- double perovskite MoFeCa2O6(010) surface, 11.0 Å slab: DFT (PBEsol) magnetic moment 0.4 μB/atom